Calculated properties

ωB97M-V//r²SCAN+rVV10 gives CF4 adsorbed on bare Ge(100), with buckled dimers (p(2×2)) (coverage 0.78 per nm², intact) (remark: the same calculation in r2SCAN+rVV10 missed its lab check) an adsorption energy (negative if bound) of -0.24 eV.

rev-vdW-DF2//r²SCAN+rVV10 gives clean alpha-phase MoO₃(010) substrate after TiCl₄ adsorption (coverage 0.77 per nm², intact) (remark: not checked against measurements) an adsorption energy (negative if bound) of -0.28 eV.

RPBE//rev-vdW-DF2 predicts that Mo/N-terminated β-Mo₂N(001) with adsorbed CH₂NH (remark: the same calculation in rev-vdW-DF2 missed its lab check) has an adsorption energy E_ads (negative = bound) of -1.49 eV and a formation energy E_f with respect to gaseous CH₄, NH₃ and H₂ of 0.97 eV.

RPBE-D3//r²SCAN+rVV10 gives O₃ on the Si₀.₅Ge₀.₅(100) surface bearing OH on Si and H on Ge of every dimer in the alternate-side configuration (coverage 0.82 per nm², intact) (remark: not checked against measurements; the gap nearly closes, so it's sensitive to the cell and method; one random arrangement of the alloy; at best metastable, as a reacted form is lower in r2SCAN+rVV10; a bond of the surface opens) an adsorption energy (negative if bound) of -0.67 eV.

r²SCAN+rVV10 gives clean alpha-phase Al₂O₃(0001) substrate after CO adsorption (coverage 0.73 per nm², intact) an adsorption energy (negative if bound) of -0.75 eV.

HSE06-D3//r²SCAN+rVV10 predicts that acetylacetone (enol) adsorbed on hydroxylated monoclinic HfO2(001), with 7.6 bridging OH per nm² (coverage 0.95 per nm², intact) (remark: not checked against measurements; at best metastable, as a reacted form is lower in r2SCAN+rVV10) has an adsorption energy (negative if bound) of -1.19 eV.

rev-vdW-DF2//r²SCAN+rVV10 gives adsorbed AlCl₃ on clean InAs(110) (coverage 0.64 per nm², intact) (remark: the same calculation in r2SCAN+rVV10 missed its lab check; counts from the monomer, though the vapour can be largely dimers) an adsorption energy (negative if bound) of -1.86 eV.

r²SCAN+rVV10 predicts that aniline adsorbed on Si(111), with one H on each top Si atom (coverage 0.87 per nm², intact) (remark: not checked against measurements) has an adsorption energy (negative if bound) of -0.40 eV.